According to LAK on r2SCAN geometries, an O atom (bonded to 3 In and 1 Zn at 2.06 to 2.23 Å) in InGaZnO4 in a low-density amorphous state at 5.53 g/cm³ (non-defective cell, melt-quench realization 4) (remark: such values missed their lab check; a learned potential made the glass) has a quadrupole coupling C_Q of ¹⁷O of 3.77 MHz.